Computed values

diamond cubic Si (Fd-3m), vacancy of Si next to interstitial O, charge -1, spin 1/2, about C2v symmetry, nucleus: Si with 4 Si at 2.36 to 2.37 Å, 6.08 Å from the atom with the most spin, mean of 2 alike by PBEsol on HSE06 geometries (remark: the isotropic part lacks core polarization) -> isotropic hyperfine interaction with the ²⁹Si nucleus -12.6 MHz, anisotropic ²⁹Si hyperfine constant b (A∥ = a + 2b) -1.39 MHz